Calculated properties

When ZnSiP2 (space group Pna21) (+1.5% uniaxial strain along [100]) is calculated with PBEsol, the strong-absorption onset (α = 10 μm⁻¹) is 2.547 eV, the 589 nm reflectivity is 36.49 %, the n at 589 nm is 4.050, the absorption index k at 589 nm is 0.082, the n at 193 nm is 1.432 and the absorption index k at 193 nm is 2.769. When unstrained ZnSiP2 (I-42d) is measured, the refractive index is 3.06 (at 900 nm, in the basal plane, 300 K).
When hexagonal Sc4GaC2Pb (space group #187) is calculated with PET-OMAD-S (machine-learned potential), the ΔH_f is -0.6 eV per atom.
We ran AM05 on monoclinic BaZrHf2O7 (space group #5) (remark: doubtful) and found that its directionally averaged hole effective mass (harmonic mean) is 2.165 m_0.
When Ta2TiVO8 (space group Cmmm) is calculated with HSE06, the largest on-site spin moment is 2.313 μ_B.
When orthorhombic TaMoAuAl5 (space group #25) (ε_biax = +1% in the (100) plane) is calculated with r²SCAN, the cell volume per atom is 16 Å³/atom.
We ran PBEsol on A15 Zr3Au (space group Pm-3n) (-2% biaxial strain in the (110) plane) and found that its density of states within about 0.2 eV of the Fermi energy is 1.056 states/eV per atom, its strain-induced change in total energy is 10.61 meV/atom and its avg. in-plane stress (+ = tension) is -4.476 GPa.
We ran PET-OMat-S (machine-learned potential) on monoclinic Cs2CaZn2Te4 (space group #12) and found that its cell volume per atom is 37 Å³/atom.
We ran HSE06 on monoclinic Ta2O5 (space group #12) (uniaxially strained by +2.4% along [001], zero transverse strain) (remark: doubtful) and found that its directionally averaged hole effective mass (harmonic mean) is 1.278 m_0.
When cubic La2AgPb (space group #225) is calculated with SG4, the elastic stiffness coefficient c44 is 23.81 GPa, the isotropic Poisson ratio (VRH) is 0.378, the longitudinal sound speed in the polycrystalline material is 2.978 km/s, the transverse sound velocity v_t of the polycrystalline aggregate is 1.321 km/s and the Debye temperature Θ_D from the average sound velocity is 144.8 K.
When rhombohedral Fe2Co4Pd (space group #160) is calculated with PBEsol (remark: doubtful: the average over energy may be far from the value at the Fermi level itself, and can even change the other way), the density of states within about 0.2 eV of the Fermi energy is 1.135 states/eV per atom.
When Ti2SiGe (space group C2/m) is calculated with PET-OMat-S (machine-learned potential), the cell volume per atom is 15 Å³/atom.
We ran DD-r²SCANH on Hf3ZrO8 (space group Cmmm) and found that its calculated band gap E_g is 5.8 eV.
When tetragonal Fe5Sn (space group #123) is calculated with HSE06, the lowest optical phonon frequency at Γ (imaginary shown as negative) is 96.79 cm-1.
When trigonal Hf2CoCu3Al2 (space group #156) (uniaxially strained by +1.6% along [11-20], zero transverse strain) is calculated with r²SCAN, the mean nearest-neighbour (NN) spacing is 2.511 Å, the shortest center-to-vertex distance in the Cu coordination polyhedron is 2.481 Å and the distance from Cu to its farthest first-shell neighbor is 2.794 Å.
We ran r²SCAN+SOC on cubic ZrOs2Sn (space group #225) and found that its directionally averaged hole effective mass (harmonic mean) is 0.145 m_0.
When orthorhombic Sc2Se2Te (space group #71) (ε_biax = -1% in the (001) plane) is calculated with PET-OMat-S (machine-learned potential), the strain-induced change in total energy is 2.048 meV/atom and the avg. in-plane stress (+ = tension) is -1.228 GPa.
We ran PBEsol on orthorhombic Co4CuRhAl2 (space group #65) and found that its ΔH_f is -0.2 eV per atom.
We ran r²SCAN on tetragonal RuNi12Ga3 (space group #123) and found that its cell volume per atom is 11 Å³/atom.
When trigonal BiNb2Te3 (space group #164) is calculated with vdW-DF-cx, the density of states within about 0.4 eV of the Fermi energy is 0.850 states/eV per atom.
We ran r²SCAN on Co4Rh (space group I4/m) (at 8 GPa) and found that its density of states within about 0.2 eV of the Fermi energy is 0.818 states/eV per atom, its spin polarisation of the electronic states near the Fermi level is -66.40 % and its largest on-site spin moment is 1.947 μ_B.
We ran r²SCAN on monoclinic Cu3AlGa2Te6 (space group #8) (ordering with Cm symmetry, 33% of pairs unlike) and found that its calculated band gap E_g is 0.0 eV.
We ran MACE-MPA-0 (machine-learned potential) on rhombohedral Sc4RuCu2Zn (space group #166) and found that its bulk elastic modulus is 90 GPa.
When cubic Ba3BiO (space group #221) (biaxially strained by +2% in the (111) plane, cell otherwise fixed) is calculated with r²SCAN, the mean nearest-neighbour (NN) spacing is 2.982 Å, the shortest center-to-vertex distance in the O coordination polyhedron is 2.758 Å and the distance from O to its farthest first-shell neighbor is 2.758 Å.
When orthorhombic MgRuIn (space group #38) is calculated with r²SCAN+D3(BJ), the density of states within about 0.2 eV of the Fermi energy is 0.361 states/eV per atom.